{"formula": "CuMg5O6", "sg": "C2/m", "case": "at 300 K", "xc": "DFT-r2SCAN", "phonon thermal conductivity in the a direction inside one 100 nm grain [W/(m K)]": 7.5, "κ_L along b in a single 100 nm grain [W/(m K)]": 8.3, "phonon thermal conductivity in the c direction inside one 100 nm grain [W/(m K)]": 7.3}